First-principles data

Crystal  Theory  log10 lifetime (h)  Solution energy of copper [eV]  Cu migration barrier [eV]  Grain boundary formation energy [J m⁻²]
2-nm TiN containing (Al, B) co-doped Σ5(210) grain boundaries  Ours   (PBE) with saddles  -0.35  0.264  0.869  1.74